formula & symmetry & functional & result \\
\hline
Mg$_3$CdZn$_{12}$S$_{16}$ & #217 & r2SCAN & theoretical density 3.76 g/cm3; formation energy with respect to competing phases 18 meV atom⁻¹; cohesive energy of the solid 3.29 eV atom⁻¹ \\
YAgSnSb & #129 & r2SCAN & K$_0$ 66 GPa \\
SrSi$_2$O$_5$ & #2 & r²SCAN+rVV10, with faces that a learned potential relaxed and DFT didn't & nanoparticle formation energy ΔE$_f$ at a size of 5 nm, using slab models relaxed only with a machine-learned interatomic potential -3.065 eV atom⁻¹ \\
Cs$_2$ZrAs$_2$O$_8$ & #62 & r2SCAN & magnetic moment per atom 0.0 Bohr magnetons per atom \\